Computed values

## α-cristobalite SiO2(101) slab bearing 4.9 single silanols (≡Si-OH) per square nanometer of surface, band of the skeletal bend at N bonded to two C and Hf (mixed with the Hf-N stretch of N bonded to two C and Hf; rock of CH3 bonded to N; one mode per cell) at the reacting site before the step O-Hf(C5H5)(NMe2)2* → O-HfH(C5H5)(NMe2)* + MeN=CH2 (earlier: HfCp(NMe2)3 binds at O-H and loses NMe2 as HNMe2), computational cell 1.6 nm² in area
DFT-PBEsol results
remark: not checked against measurements
absolute IR intensity A per cell (E-field perpendicular to the surface): 0.4 km/mol

## single Mo adatom on Cu(111) with 0.25 ML In substituted into the top layer
r²SCAN+rVV10 results
remark: functionals disagree on its spin; the added element's arrangement is assumed
d_min(adatom–Cu) at the lowest-energy adsorption site: 2.59 angstrom
vertical adatom height in the most favourable adsorption site, referenced to the clean surface's outermost atom: 1.28 angstrom
Bader charge in the ground-state adsorption site: 0.34 e
absolute value of the Hirshfeld-projected spin moment on the adatom, most stable site: 3.69 μ_B

## vacancy on the Mo sublattice paired with a neighbouring H adatom in free-standing monolayer 2H-MoSe2
r²SCAN+rVV10 + spin-orbit coupling results
remark: such values missed their lab check
(0/+) CTL above the VBM: -0.01 eV
(0/+) CTL below the CBM: 1.47 eV
(+1/0) transition level referenced to vacuum: -5.49 eV
(−/0) CTL above the VBM: 0.83 eV
(−/0) CTL below the CBM: 0.63 eV
(0/-1) transition level referenced to vacuum: -4.65 eV

## reaction Ru(tmm)* + O* → Ru* + CH2C(CH2)CH2O* on Ru(10-15), tmm: trimethylenemethane
r²SCAN+rVV10//rev-vdW-DF2 results
remark: this method puts whole depositions too far uphill
ΔE_rxn (species adsorbed separately): 1.21 eV

## the gas-phase ion-pair formation e⁻ + CH2SiH3 → SiH3⁺ + CH2⁻ + e⁻, parent molecule: silylmethyl radical
PBE0-D3(BJ)//ωB97X-D3(BJ) results
remark: not checked against measurements
reaction threshold energy from thermochemistry at 0 K: 11.76 eV

## amorphous phase of In-Ga-Zn-O with 3:1:2 cation stoichiometry, O atom (bonded to 2 In and 2 Zn; 2.51 Å from the defect) at an O vacancy holding one H (charge -1; as H on metal; the missing O was bonded to 3 In and 1 Zn; nearest metals Zn at 1.7 Å, In at 2.1 Å, In at 2.4 Å, In at 2.5 Å and In at 3.5 Å)
HSE06 on r²SCAN geometries results
remark: such values missed their lab check; a learned potential made the glass; it may ionize in a larger cell; metals trap two of the electrons, and in HSE06 such forms are almost never as stable as charge +1
¹⁷O QCC (C_Q): -1.72 MHz

## amorphous Ta2O5 with 4.7 OH per nm², tricarbonyl(trimethylenemethane)ruthenium adsorbed on a full inhibitor layer of trimethoxy(propyl)silane (bound by Si(nPr)(OMe)3 + H* → SiC5H13O2* + CH4O; 1.6 per nm²), 1.27 nm² cell, gas at 10 Pa
transition-state theory on HSE06-D3(BJ)//r²SCAN+rVV10 results
remark: not checked against measurements; one patch of a glass that a learned potential made; the slab has a lower form; with estimated vibrations
log₁₀ of the equilibrium fractional surface coverage of the undissociated molecule at 250 °C, reactions excluded: -7.3

## gas-phase ion-pair formation e⁻ + Sc(vinyl)Cl2 → ScCl2⁺ + C2H3⁻ + e⁻
CCSD(T)//ωB97X-D3(BJ) results
remark: not checked against measurements
reaction threshold energy from thermochemistry at 0 K: 10.14 eV

## BPSG with an atomic ratio B:P:Si = 3:2:14 (modeled as Si28B6P4O75), reaction P=O + HF → P(F)-OH of one molecule with one P=O bond, arithmetic mean across 3 typical bonds
rev-vdW-DF2 on r²SCAN+rVV10 geometries results
remark: the same calculation in r2SCAN+rVV10 missed its lab check on reaction energies; the glass is a bond-switching model
ΔE_rxn (vs. free molecule + empty glass, negative = favourable): -0.16 eV

## monoclinic HfO2 (P21/c), Br on O's site, on the O site with 3 Hf neighbours at a mean 2.08 Å, net spin 1 μB at charge +2 and 0 μB at charge +1
hybrid DFT (HSE06) results
remark: it has rearranged away from the named sites; one charge is never the lowest (negative U); the host also self-traps holes; such energies were too low in their lab check
Franck-Condon photoionization energy for hole release from charge +2: 2.10 eV

## fluorine–neon neutral-atom pair in isolation, lowest-energy state found, μ > 0 for Ne(δ+) polarity
scalar-relativistic r²SCAN results
dipole moment at a separation of 0.7 Å: -1.86 D
dipole moment at a separation of 0.8 Å: -2.01 D
dipole moment at a separation of 0.9 Å: -2.19 D
dipole moment at a separation of 1 Å: -3.18 D
dipole moment at a separation of 1.1 Å: 0.54 D
dipole moment at a separation of 1.2 Å: 1.73 D

## GaAs(110) + 5.9 Cl/nm² (adsorbed on the bare surface), periodic surface cell, 1.35 nm² in area
HSE06//r²SCAN+rVV10 results
remark: a rebuilt layer, which a real surface needn't reach; r2SCAN+rVV10 missed its lab check on level shifts
highest occupied state of the slab relative to the vacuum level: -6.80 eV
LUMO level of the slab relative to vacuum: -5.17 eV

## amorphous Al2O3 with 7.2 OH per 100 Å² of surface, tricarbonyl(trimethylenemethane)ruthenium adsorbed, 1.11 nm² of surface per supercell
ωB97M-V//r²SCAN+rVV10 results
remark: not checked against measurements; one patch of a glass that a learned potential made; the slab has a lower form
adsorption energy for molecular (undissociated) adsorption, negative if favorable: -0.81 eV

## the aqueous equilibrium [MoO2(O2)(OH)]⁻ + H2O2 ⇌ [MoO(O2)2(OH)]⁻ + H2O, ligand, in any protonation state: peroxide
LC-ωPBE-D3(BJ)/SMD//B3LYP-D4 with no outer waters results
remark: not checked against measurements, and ωB97M-V/SMD's mean absolute error on binding constants is 8.1 log units
common logarithm of the reaction equilibrium constant at 25 °C: 4.6

## wurtzite GaN (P63mc), Si on Ga's site next to a vacancy of Ga, charge +1, spin 3/2, about C1 symmetry, nucleus: Ga with 4 N at 1.92 to 1.98 Å, 5.16 Å from the atom with the most spin
r²SCAN on HSE06 geometries results
remark: a state with opposed spins is lower; the ground state is unsure; the isotropic part lacks core polarization; in a test radical the isotropic part was over 25% off the all-electron value
A_iso(⁶⁹Ga): -38.7 MHz
anisotropic part (A∥ − a_iso)/2 of the ⁶⁹Ga hyperfine interaction: -0.39 MHz

## InGaZnO4 (amorphous, low density, 4.75 g/cm³), O atom (of a hydroxyl; neighbours Zn at 2.05 Å (which has 4 O), In at 2.10 Å (5 O), Zn at 2.10 Å (4 O); H at 1.042 Å; 1.04 Å from the defect) at interstitial H (charge +1; as a hydroxyl; nearest metals Zn at 2.5 Å, In at 2.6 Å, Ga at 2.6 Å, Zn at 2.6 Å and Zn at 2.8 Å), 1 eV broadening, energies calibrated against the measured ZnO peak
r²SCAN with half a core hole results
remark: not checked against measurements; a learned potential made the glass; includes a lasting rearrangement of the glass
O K-edge XANES peak height (absolute cross section, peak 1 of 3): 0.61 Mb
absolute height of the 2nd of 3 peaks in the oxygen K-edge absorption spectrum: 0.82 Mb
O K-edge NEXAFS cross section at the 3rd of 3 maxima: 1.59 Mb

## dissociative electron capture by V(CF3)Cl3 in the gas phase giving VCl3 + CF3⁻
PBE0-D3(BJ)//ωB97X-D3(BJ) results
remark: not checked against measurements
reaction threshold energy from thermochemistry at 0 K: -0.03 eV

## reactant complex of the gas-phase abstraction Ni(tmeda)Cl2 + SiH3 → Ni(tmeda)Cl + SiH3Cl, doublet; tmeda: tetramethylethylenediamine
ωB97X-D3(BJ) results
r(Ni–Cl) of the scissile bond: 2.20 angstrom
nickel-chlorine bond order from Mayer analysis for the bond that the reaction breaks: 0.77
r_Si–Cl (bond formed during the reaction): 2.85 angstrom
Mayer bond order of the Si–Cl bond formed in the reaction: 0.17

## reaction C2H2* → 2 CH* on Si-terminated tetragonal WSi2(112)
harmonic transition-state theory on r²SCAN+rVV10//rev-vdW-DF2 results
remark: the same calculation in rev-vdW-DF2 missed its lab check on barriers; the surface itself rearranges
base-10 logarithm of the forward reaction rate constant in s⁻¹ at 200 °C: 2.5
base-10 logarithm of the forward reaction rate constant in s⁻¹ at 300 °C: 4.4
base-10 logarithm of the forward reaction rate constant in s⁻¹ at 400 °C: 5.7
log10 k_b (s⁻¹ per site, unit coverages) at 300 °C: -2.5
log10 of the reactive sticking probability at 300 °C: 0.0

## antipolar Pbca HfO2 co-doped with 12.5% La and 6.25% Ti on the cation sublattice and charge-compensated by 3.12% vacancies on the O sublattice, zero pressure, one Hf26La4Ti2O62 SQS
DFT (r2SCAN) results
remark: not checked against measurements; the polar phase is strongly distorted
relative energy (polar Pca2_1 phase = 0): -6.6 meV per formula unit

## chlorine interstitial (Cl_i) in a-In-Ga-Zn-O with In:Ga:Zn = 1:3:6, where at net charge -1 it sits as a chloride ion forming a 2.49 Å Cl–Ga bond plus 2.53 Å and 2.70 Å Cl–Zn bonds, electron chemical potential at the CBM, referred to (1/2)Cl2
HSE06 (relaxed in HSE06) results
remark: a learned potential made the glass; not checked against measurements; one site in one model
defect formation energy, q = -1: -0.99 eV

## pristine TiN(100), tricarbonyl(trimethylenemethane)ruthenium adsorbed on a full inhibitor layer of 3-hexyne (bound by hexyne → C6H9* + ½ H2; 2.8 per nm²), 1.78 nm² of surface per supercell
rev-vdW-DF2//r²SCAN+rVV10 results
remark: not checked against measurements; its electronic state is in doubt
adsorption energy for molecular (undissociated) adsorption, negative if favorable: -0.39 eV

## metal-insulator-metal stack (amorphous HfO2, TiN(001) electrodes, O excess of 5.2 atoms/nm²), added O atom (bonded to 6 Ti at 2.19 to 2.24 Å; 4.3 Å into the electrode from the electrode's outer plane) at O on N's site (4.3 Å into the electrode from the electrode's outer plane) in a stack
PBEsol ΔSCF on r²SCAN geometries results
remark: atoms' shifts narrowly missed their lab check; one small model of the interface; the stack has a lower, rebuilt form
oxygen 1s photoelectron binding energy E_b below the Fermi level, calibrated to one experimental reference line: 531.54 eV

## gaseous Nb(NEt2)2⁻, triplet, anion of: bis(diethylamido)niobium
PBE0-D3(BJ)//ωB97X-D3(BJ) results
E_el(quintet) − E_el(triplet): 0.15 eV